DFT results

Formula; Space group; Theory; ΔE_mix vs. P3̄m1 Cs₂CeBr₆ and P3̄m1 Cs₂CeI₆ [meV atom⁻¹]
Cs₂CeIBr₅; Cm, monoclinic; DFT (PBEsol); 3.577